First-principles data

When SiH(NMe2)3 adsorbed on bare Rh(111) (1.01 intact molecules per nm²) is calculated with r²SCAN+rVV10 (remark: partly dissociated, with a bond stretched by over 18%; at best metastable, as a reacted form is lower in r2SCAN+rVV10), the shortest bond from adsorbate Si to surface Rh is 2.29 Å, the shortest bond from adsorbate N to surface Rh is 2.10 Å, the shortest bond from adsorbate H to surface Rh is 1.69 Å, the largest change in Si-N bond length on adsorption is 0.309 Å, the largest change in Si-H bond length on adsorption is 0.249 Å and the largest change in C-N bond length on adsorption is 0.024 Å. When SiH2F on Si-terminated MnP-type RhSi(011), axes b < a < c is calculated with rev-vdW-DF2 (remark: some starts fell apart, so it may be short-lived), the shortest bond from adsorbate Si to surface Rh is 2.35 Å, the shortest bond from adsorbate H to surface Rh is 1.77 Å, the F-Si bond length within the adsorbate is 1.62 Å and the longest Si-H bond length within the adsorbate is 1.67 Å.